Calculated properties

Within LAK with a full core hole on r2SCAN geometries, the O atom (of those within 4 Å) whose 1s level changes most at an O vacancy (charge 0) in InGaZnO<sub>4</sub> (amorphous, quench rate = 3 K/ps) (remark: such values missed their lab check; a learned potential made the glass; some sites include a lasting rearrangement of the glass) is found to have a photon energy at which the O K-edge absorption cross-section rises to 0.25 Mb (mean of 16 sites, 1 eV broadening, calibrated on the experimental ZnO peak) of 531.89 eV, a lowest O K-edge XAS onset energy among 16 sites (at a cross section of 0.25 Mb, broadened by 1 eV, aligned to the experimental ZnO peak) of 531.00 eV, a highest O K-edge XAS onset energy among 16 sites (at a cross section of 0.25 Mb, broadened by 1 eV, aligned to the experimental ZnO peak) of 532.97 eV, a 1σ scatter of the O K-edge XAS onset over 16 sites of 0.56 eV, a photon energy at which the O K-edge cross-section first reaches 0.25 Mb, averaged over the 3 sites bonded to 2 Ga and 2 Zn (1 eV broadening, calibrated to the measured ZnO peak) of 532.52 eV and a mean O K-edge absorption onset over the 5 sites bonded to 1 In, 1 Ga and 1 Zn (cross-section threshold 0.25 Mb, 1 eV broadening, calibrated to the measured ZnO peak) of 531.52 eV.